We ran r²SCAN+rVV10 on Pca2₁ HfO2 with 6.25% Al on cation sites, compensated by vacancies on 1.56% of O sites ((111) film, biaxial strain ε = +2%, one quasi-random cation arrangement in a Hf30Al2O63 cell) (remark: not checked against measurements) and found that its average clamped static dielectric constant is 23.3, its through-thickness static dielectric constant at fixed strain is 24.2, its average ion-clamped dielectric constant ε∞ is 4.61, its κ along the long axis a (static, fixed strain) is 19.6, its constant-strain static dielectric constant, b-axis component is 24.5 and its ε33^S (static, polar axis c) is 25.8.
We ran ωB97X-D3(BJ) on gaseous GaH2(OEt)⁻ (doublet, anion of: ethoxodihydridogallium) and found that its net Hirshfeld spin of the OC2H5 fragment is 0.09.
When the reaction Al* + 3 F* + Al(CH3)3(g) → Al vacancy + AlF2(CH3)(g) + AlF(CH3)2(g) at a top Al atom (originally bonded to 2 O and 2 F) on amorphous Al2O3 with 7.2 F/nm² (1.11 nm^2 surface supercell) is calculated with rev-vdW-DF2//r²SCAN+rVV10 (remark: r2SCAN+rVV10 missed its lab check on which materials etch; one patch of a glass that a learned potential made; the surface is metastable, as it has a lower form), the overall reaction energy, normalised to the number of atoms removed is 2.33 eV.
When the reaction TiI4* + AlCl2* → AlCl2I* + TiI3* on Al-terminated Al3Ti(110) is calculated with harmonic transition-state theory on rev-vdW-DF2 (remark: this method missed its lab check on barriers), the log10 of the site-normalized forward rate constant in s⁻¹ at unit coverages, 200 °C is 10.0, the log10 of the site-normalized forward rate constant in s⁻¹ at unit coverages, 300 °C is 10.3, the log10 of the site-normalized forward rate constant in s⁻¹ at unit coverages, 400 °C is 10.6 and the log10 of the reverse rate constant in s⁻¹ at 300 °C, per site at unit coverages is 9.0.
We ran rev-vdW-DF2 on dissociation of adsorbed CCCC into 2 adsorbed C2 on the Si-terminated NbSi2(10-12) surface (remark: not checked against measurements) and found that its reaction energy with each species adsorbed separately is 0.98 eV.
We ran HSE06-D3(BJ)//r²SCAN+rVV10 on the reaction ZrI3* + F* + HI(g) → ZrI4* + HF(g) at a top Zr atom (originally bonded to 6 F) on beta-ZrF4 (100) (1.54 nm^2 surface supercell) (remark: not checked against measurements) and found that its ligand-uptake reaction energy is 0.72 eV.
When the gas-phase ligand exchange NbH3Cp2 + Al(CH3)3 → NbH2(CH3)Cp2 + AlH(CH3)2 is calculated with transition-state theory with Eckart tunneling on PW6B95-D3(BJ)//ωB97X-D3(BJ) (remark: not checked against measurements), the log10 k_HPL at 100 °C (k in cm³/molecule/s) is -29.4, the log10 k_HPL at 200 °C (k in cm³/molecule/s) is -26.5, the log10 k_HPL at 300 °C (k in cm³/molecule/s) is -24.5 and the log10 k_HPL at 400 °C (k in cm³/molecule/s) is -23.1.
We ran PBEsol on rescaled r²SCAN geometries on a substrate-free layer, 4.91 nm thick, parallel to the (111) plane of cobalt disilicide (Fm-3m, No. 225) (48 atomic layers thick, terminated on each side by Si 0.77 Å above the next Co plane before relaxation, current in the [1-21] direction at 300 K) (remark: not checked against measurements) and found that its conductance per unit width in the ballistic limit is 47.7 G₀/nm, its conductance per unit cross-section in the ballistic limit is 0.753 ×10¹⁵ S/m², its bulk-normalized ballistic conductance per area is 0.919 and its ratio of electrical conductivity to that of the bulk for a common constant relaxation time is 0.761.
We ran rev-vdW-DF2 on the band of the antisymmetric Ge-Si stretch of Si bonded to two Cl and two Ge (one mode per cell) at the reacting site after the step SiCl2(g) → SiCl2* (at the two atoms of one dimer (bare Ge and bare Ge)) on Si(001)-2×1 with all other surface sites capped by H (supercell cross-section 2.4 nm²) (remark: not checked against measurements; the product may have lower forms) and found that its infrared intensity per cell for polarization perpendicular to the surface is 0.0 km/mol.
We ran harmonic transition-state theory on optB88-vdW//rev-vdW-DF2 on the reaction Ni(CH3C(CH2)CH3)(tmeda)Cl* → Ni(tmeda)Cl* + CH3C(CH2)CH3* on Al/Ni-terminated NiAl(110) (tmeda: tetramethylethylenediamine) (remark: the same calculation in rev-vdW-DF2 missed its lab check on barriers; further bonds break past the saddle) and found that its log₁₀ of the forward rate constant kf (s⁻¹) at 200 °C is 7.1, its log₁₀ of the forward rate constant kf (s⁻¹) at 300 °C is 8.3, its log₁₀ of the forward rate constant kf (s⁻¹) at 400 °C is 9.2 and its log10 of the reverse rate constant in s⁻¹ at 300 °C, per site at unit coverages is -1.8.
We ran detailed balance with unit sticking on rev-vdW-DF2 on I2* on γ-TiAl(110) with Al termination (remark: this method missed its lab check on binding energies) and found that its log10 of the desorption rate constant in s⁻¹ at 200 °C is 2.3, its log10 of the desorption rate constant in s⁻¹ at 300 °C is 4.5 and its log10 of the desorption rate constant in s⁻¹ at 400 °C is 6.0.
When polar orthorhombic (Pca21) ZrO2 with Y on 6.25% of the cation sites and compensating vacancies on 1.56% of the O sites ((111) film at -1% biaxial strain, one quasi-random Zr30Y2O63 cell) is calculated with r²SCAN+rVV10 (remark: not checked against measurements), the average clamped static dielectric constant is 24.5, the through-thickness static dielectric constant at fixed strain is 24.7, the average ion-clamped dielectric constant ε∞ is 4.97, the κ along the long axis a (static, fixed strain) is 20.6, the constant-strain static dielectric constant, b-axis component is 25.4 and the ε33^S (static, polar axis c) is 27.6.
When an adlayer of acac on Ni-terminated δ-Ni2Si(100) (axes b < a < c) (1.05 nm² cell, acac: acetylacetonate) is calculated with optB88-vdW//rev-vdW-DF2 (remark: not checked against measurements), the ΔEf per adsorbate at θ = 1.0 nm⁻² (ref. CH4(g), H2O(g), H2(g)) is 3.93 eV, the ΔEf per adsorbate at θ = 1.9 nm⁻² (ref. CH4(g), H2O(g), H2(g)) is 3.82 eV, the ΔEf per adsorbate at θ = 2.9 nm⁻² (ref. CH4(g), H2O(g), H2(g)) is 4.00 eV and the ΔEf per adsorbate at θ = 3.8 nm⁻² (ref. CH4(g), H2O(g), H2(g)) is 4.26 eV.
We ran HSE06 on a Rh-for-Si substitution (Rh(Si)) in beta-silicon nitride (energetically preferred configuration in each charge state) (remark: not checked against measurements) and found that its change in defect formation energy at -1.5% volumetric strain under hydrostatic deformation, charge state +1, Fermi level at the VBM is 126 meV, its change in defect formation energy at +1.5% volumetric strain under hydrostatic deformation, charge state +1, Fermi level at the VBM is -132 meV, its change in defect formation energy at -2% biaxial strain in the (001) plane for charge state +1, with the Fermi level at the VBM is 149 meV, its change in defect formation energy at +2% biaxial strain in the (001) plane for charge state +1, with the Fermi level at the VBM is -259 meV, its change in defect formation energy at -1% strain under uniaxial stress along [100] for charge state +1, most favorable orientation, Fermi level at the VBM is -12 meV and its change in defect formation energy at +1% strain under uniaxial stress along [100] for charge state +1, most favorable orientation, Fermi level at the VBM is -76 meV.
When the reaction acac* + HCOOH* → Hacac* + HCOO* on Rh(111) (Hacac: acetylacetone (enol), acac: acetylacetonate) is calculated with r²SCAN+rVV10//rev-vdW-DF2 (remark: the same calculation in rev-vdW-DF2 missed its lab check; the slab's lower magnetic state isn't used), the activation barrier with respect to the separately adsorbed reactants is 0.02 eV.
We ran ωB97M(2)//PBE0-D3(BJ) on the gas-phase reaction [GaBr3]2 → 2 GaBr3 and found that its ΔH_diss(298 K) is 84.2 kJ/mol.
When the gas-phase dissociative electron attachment e⁻ + Ir(hfac)(C2H4) → Ir(C2H4) + hfac⁻ (hfac: hexafluoroacetylacetonato) is calculated with B2GP-PLYP-D3(BJ)//ωB97X-D3(BJ) (remark: not checked against measurements), the 0 K thermochemical threshold energy is -0.05 eV.
We ran PBEsol (partly with r²SCAN force constants) + T-matrix and Boltzmann transport on an O-for-As substitution (O(As)) in B3 aluminum arsenide (charge state +1, off-center O, free-carrier scattering neglected) (remark: the same calculation in r2SCAN missed its lab check on dopants that give free carriers; the defect's scattering is probably a little low) and found that its defect concentration giving ΔκL/κL,0 = −10% at room temperature is 3.9e+18 cm⁻³ and its defect concentration giving ΔκL/κL,0 = −50% at room temperature is 4.9e+19 cm⁻³.
We ran PBEsol on rescaled r²SCAN geometries on a substrate-free layer, 3.08 nm thick, parallel to the (100) plane of iridium (Fm-3m, No. 225) (thickness of 16 atomic planes) (remark: this method missed its lab check on elements' work functions) and found that its work function is 5.69 eV.
When a free-standing (0001) film of 6 cation layers cut from wurtzite (P63mc) ZnO (2×2 cell, with 2 × (F⁻ added on the positive face and H⁺ added on the negative face) per 36 Å² cell) is calculated with r²SCAN+rVV10 (remark: not checked against measurements), the fraction of the bulk polar displacement present at the slab centre, along the bulk polar direction is 103 %, the in-plane cation–anion polar displacement magnitude δ∥ at the film center is 0.002 angstrom and the mid-film polar displacement δz (cations relative to anions, z toward the positive face) is 0.641 angstrom.
We ran CCSD(T)//ωB97X-D3(BJ) on the gas-phase dissociative electron attachment e⁻ + Me2SO2 → CH3SO2 + CH3⁻ (parent molecule: dimethyl sulfone) (remark: not checked against measurements) and found that its 0 K thermochemical threshold energy is 2.97 eV.
When one Ge atom replacing one Al atom 5.3 Å under the Al-terminated (110) face of Al3Ta is calculated with BEEF-vdW on rescaled rev-vdW-DF2 geometries (remark: the same calculation in rev-vdW-DF2 missed its lab check on pure metals), the Ge-for-Al substitution energy vs. solid germanium and aluminum is 0.63 eV.
When aqueous [Ru(CH4N2S)(H2O)5]³⁺ (octahedral, doublet, ligand bound by 1 S; ligand, in any protonation state: thiourea) is calculated with B3LYP-D4/C-PCM with no outer waters, the O–H bond length for the most positively charged H is 0.975 angstrom, the ZPE is 507.0 kJ/mol and the co-ordination number of the ruthenium centre is 6.
When the aqueous cleavage of the Si-O bond of SiF3-OPO(OH)2 (a cluster model of phosphosilicate glass) by water (helped by H3PO4) (3 additional explicit water molecules, 1 M etchant, associative mechanism) is calculated with LC-ωPBE-D3(BJ)/SMD//B3LYP-D4 (remark: this method missed its lab check), the ΔG of the reactant complex vs. separated reactants (25 °C) is -3.3 kJ/mol, the Gibbs free energy of the first transition state (Si-O bond formation) relative to the separated reactants at 25 °C is 0.4 kJ/mol, the Gibbs free energy at 25 °C of adduct intermediate Int1 referenced to the infinitely separated reactants is -22.2 kJ/mol, the G_rel of the 2nd TS (H transfer, 25 °C, reference: reactants at infinite separation) is -11.2 kJ/mol, the ΔG(separated reactants → adduct Int2) at 25 °C is -35.5 kJ/mol and the free energy at 25 °C of the third activated complex (cleavage of the Si-O bond) with the separated reactants taken as zero is -6.5 kJ/mol.